transition-state theory on rev-vdW-DF2//r2SCAN+rVV10 run on clean (001) surface of C54-TiSi2, reaction Hf(NMe2)4 → C8H23HfN4* + H* (by C-H scission; Hf(NMe2)4 = tetrakis(dimethylamido)hafnium) at a full inhibitor layer of butanethiol (bound by BuSH → C4H9S* + H*; 5.1 per nm²), 1.57 nm² surface unit cell, gas-phase pressure of 10 Pa (remark: not checked against measurements; a higher saddle may lie on the way; a product has no bond to the surface, and might desorb; an unconfirmed saddle; the slab has a lower form; with estimated vibrations) finished: log k_b (base 10, backward reaction, s⁻¹) at 250 °C = -2.4
transition-state theory on rev-vdW-DF2//r2SCAN+rVV10 run on bare Cu(111), reaction Ru(EtCp)2 → C14H17Ru* + H* (by C-H scission; Ru(EtCp)2 = bis(ethylcyclopentadienyl)ruthenium) at a full inhibitor layer of methanethiol (bound by MeSH → CH3S* + ½ H2; 6.1 per nm²), 1.48 nm² cell, gas at 10 Pa (remark: not checked against measurements; a surface atom is drawn up, over an unknown barrier; an unconfirmed saddle; with estimated vibrations) finished: log k_b (base 10, backward reaction, s⁻¹) at 250 °C = 6.3
transition-state theory on optB88-vdW//r2SCAN+rVV10 run on bare tungsten(110), reaction [C3H7O]* + Mo(CO)6 → [C3H7O]Mo(CO)5* + CO at a full inhibitor layer of isopropanol (bound by iPrOH → C3H7O* + ½ H2; 4.0 per nm²), less one molecule per cell,, 1.48 nm² surface unit cell, gas-phase pressure of 10 Pa (remark: not checked against measurements; from a constrained structure, not a true saddle; other bonds change too; the top may be a constrained point on the way into the layer; with estimated vibrations) finished: log k_b (base 10, backward reaction, s⁻¹) at 250 °C = -15.3
transition-state theory on r2SCAN+rVV10 run on a-Si3N4 surface bearing 4.3 NH2 groups and 4.3 NH groups per nm², reaction N-H* + Ru(tmm)(CO)3 → N-Ru(CO)3(tmm·H)* (Ru(tmm)(CO)3 = tricarbonyl(trimethylenemethane)ruthenium) at a full inhibitor layer of butylamine (bound by BuNH2 → C4H11N*; 1.7 per nm²), 1.16 nm² surface unit cell, gas-phase pressure of 10 Pa (remark: not checked against measurements; a higher saddle may lie on the way; an unconfirmed saddle; its edge-sharing tetrahedra may be unusually reactive; one patch of a glass that a learned potential made; other bonds change too; the slab has a lower form; with estimated vibrations) finished: log k_b (base 10, backward reaction, s⁻¹) at 250 °C = -1.3
transition-state theory on ωB97M-V//r2SCAN+rVV10 run on a-HfO2 (6.7 OH/nm²), reaction O-H* + HfCl4 → O-HfCl3* + HCl at a full inhibitor layer of bis(dimethylamino)dimethylsilane (bound by SiMe2(NMe2)2 + H* → SiC4H12N* + C2H7N; 1.7 per nm²), 1.19 nm² surface unit cell, gas-phase pressure of 10 Pa (remark: not checked against measurements; one patch of a glass that a learned potential made; other bonds change too; with estimated vibrations) finished: log k_b (base 10, backward reaction, s⁻¹) at 250 °C = -3.2, Arrhenius activation energy of the gaseous product's desorption step, 250 °C = 0.27 eV, log10 k_des (k_des in s⁻¹) for the gaseous product at 250 °C = 11.7
transition-state theory on r2SCAN+rVV10 run on bare TiN(100) surface, reaction MoF6 → MoF5* + F* at a full inhibitor layer of pyridine (bound by pyridine → C5H4N* + ½ H2; 4.5 per nm²), 1.78 nm² surface unit cell, gas-phase pressure of 10 Pa (remark: not checked against measurements; each molecule is taken to wait as the bound ion; from a constrained structure, not a true saddle; the top may be a constrained point on the way into the layer; with estimated vibrations) finished: log k_b (base 10, backward reaction, s⁻¹) at 400 °C = 4.3
transition-state theory on HSE06-D3(BJ)//r2SCAN+rVV10 run on a-SiO2 (4.1 OH/nm²), reaction [C4H9O3P]H* + Hf(NMe2)4 → [C4H9O3P]Hf(NMe2)3* + HNMe2 (Hf(NMe2)4 = tetrakis(dimethylamido)hafnium) at a full inhibitor layer of butylphosphonic acid (bound by BuPO3H2 + OH* → PC4H10O3* + H2O; 3.4 per nm²), 1.45 nm² surface unit cell, gas-phase pressure of 10 Pa (remark: not checked against measurements; a chelated product may be lower; from a constrained structure, not a true saddle; one patch of a glass that a learned potential made; the slab has a lower form; the top may be a constrained point on the way into the layer; with estimated vibrations) finished: log k_b (base 10, backward reaction, s⁻¹) at 250 °C = -5.3
transition-state theory on optB88-vdW//r2SCAN+rVV10 run on Cu2O(100) with a bridging OH density of 5.6 nm⁻², as a model of the native oxide on Cu, reaction C4H10O3P* + H2 → BuPO3H2 + H* at a full inhibitor layer of butylphosphonic acid (bound by BuPO3H2 + OH* → PC4H10O3* + H2O; 5.6 per nm²), 1.43 nm² surface unit cell, gas-phase pressure of 10 Pa (remark: r2SCAN+rVV10 missed its lab check on layers' densities and losses; a higher saddle may lie on the way; a lower path may exist) finished: log k_b (base 10, backward reaction, s⁻¹) at 250 °C = 4.2, lg of the reactive collision probability at the surface at 250 °C = -17.3
transition-state theory on optB88-vdW//r2SCAN+rVV10 run on bare Mo(110), reaction Mo(C6H6)2 → C12H11Mo* + H* (by C-H scission) at a full inhibitor layer of bis(dimethylamino)dimethylsilane (bound by SiMe2(NMe2)2 → SiC6H17N2* + ½ H2; 2.0 per nm²), less one molecule per cell,, 1.54 nm² cell, gas at 10 Pa (remark: not checked against measurements; an unconfirmed saddle; its electronic state is in doubt; the inhibitors move aside, over an unknown barrier; with estimated vibrations) finished: log k_b (base 10, backward reaction, s⁻¹) at 250 °C = 11.9
transition-state theory on optB88-vdW//r2SCAN+rVV10 run on bare ruthenium(0001), reaction PC4H11O3* + PC4H10O3* → P2C8H19O5* + H2O* at a full inhibitor layer of butylphosphonic acid (bound by BuPO3H2 → PC4H10O3* + ½ H2; 5.7 per nm²), supercell area of 1.57 nm² (remark: r2SCAN+rVV10 missed its lab check on layers' densities and losses; a lower path may exist; other bonds change too; the products may lie far above their lowest places) finished: log k_b (base 10, backward reaction, s⁻¹) at 250 °C = 8.5
transition-state theory on optB88-vdW//r2SCAN+rVV10 run on a-Al2O3 (7.2 OH/nm²), reaction O-H* + BCl3 → O-BCl2* + HCl, 1.11 nm² surface unit cell, gas-phase pressure of 10 Pa (remark: r2SCAN+rVV10 missed its lab check on sticking probabilities; a lower path may exist; one patch of a glass that a learned potential made; other bonds change too; the saddle may be that of another motion; the slab has a lower form; with estimated vibrations) finished: log k_b (base 10, backward reaction, s⁻¹) at 250 °C = 6.2, lg of the reactive collision probability at the surface at 250 °C = 0.0
transition-state theory on ωB97M-V//r2SCAN+rVV10 run on hydroxylated ZrO2(-111) in the monoclinic phase, with 4.5 bridging OH/nm², reaction O-H* + Hf(NO3)4 → O-Hf(NO3)3* + HNO3, 1.33 nm² surface unit cell, gas-phase pressure of 10 Pa (remark: r2SCAN+rVV10 missed its lab check on sticking probabilities; a higher saddle may lie on the way; a lower path may exist; the saddle may be that of another motion) finished: log k_b (base 10, backward reaction, s⁻¹) at 250 °C = 12.4, lg of the reactive collision probability at the surface at 250 °C = 0.0
transition-state theory on ωB97M-V//r2SCAN+rVV10 run on amorphous WO3 surface bearing 4.1 OH groups per square nanometer, a model of the native oxide on W metal, reaction OH* + Hacac → acac* + H2O (Hacac = acetylacetone (enol)), 1.46 nm² surface unit cell, gas-phase pressure of 10 Pa (remark: r2SCAN+rVV10 missed its lab check on sticking probabilities; one patch of a glass that a learned potential made; other bonds change too; with estimated vibrations) finished: log k_b (base 10, backward reaction, s⁻¹) at 250 °C = 9.3
transition-state theory on r2SCAN+rVV10 run on Mo native oxide, modeled as a-MoO3 with 4.1 OH/nm², reaction [C2H5O]* + MoCl5 → Cl* + [C2H5O]MoCl4 at a full inhibitor layer of ethanol (bound by EtOH + OH* → C2H5O* + H2O; 3.4 per nm²), 1.46 nm² surface unit cell, gas-phase pressure of 10 Pa (remark: not checked against measurements; from a constrained structure, not a true saddle; in the adsorbed product the ligand only bridges to the surface; one patch of a glass that a learned potential made; the products lie above the transition state; with estimated vibrations) finished: log k_b (base 10, backward reaction, s⁻¹) at 400 °C = 11.3
transition-state theory on rev-vdW-DF2//r2SCAN+rVV10 run on bare cobalt(0001), reaction Ru(EtCp)2 → C14H17Ru* + H* (by C-H scission; Ru(EtCp)2 = bis(ethylcyclopentadienyl)ruthenium) at a full inhibitor layer of bis(dimethylamino)dimethylsilane (bound by SiMe2(NMe2)2 → SiC6H17N2* + ½ H2; 0.7 per nm²), 1.47 nm² surface unit cell, gas-phase pressure of 10 Pa (remark: not checked against measurements; no path to this product was searched; the inhibitors move aside, over an unknown barrier; with estimated vibrations) finished: log k_b (base 10, backward reaction, s⁻¹) at 250 °C = -0.5